First-principles data

DFT (PBEsol) run on PbFAt, Ge substituting for Pb in a sheet, 1 in 8 (remark: doubtful) finished: electron affinity χ = 4.3 eV
r2SCAN+rVV10 run on (100) AgPS surface (Pnma), 17.7 Å thick film finished: electron affinity χ = 4.4 eV
WC run on Rb2K2BeAs2 (R-3m), (11-20) surface, 14.2 Å film finished: electron affinity χ = 2.5 eV
DFT (PBEsol) run on (010) lead(II) titanate surface (C2/m), 3.8 Å thick film finished: electron affinity χ = 2.6 eV
SCAN run on BiHO6Se2 (Cc), atomically thin sheet, 2 layers thick (remark: doubtful) finished: electron affinity χ = 2.4 eV
r2SCAN+rVV10 run on SnGe2 (tin germanide) (Imma), (110) facet, 8.0 Å slab, dangling bonds saturated with H finished: electron affinity χ = 3.3 eV
hybrid DFT (HSE06) run on Na3Sr3Sb2Bi (P-62m), (10-10) surface, 14.2 Å film finished: electron affinity χ = 2.2 eV
hybrid DFT (HSE06) run on NaVF4 (sodium vanadium fluoride) (P2_1/c), (001) facet, 11.0 Å thick film finished: electron affinity χ = 3.4 eV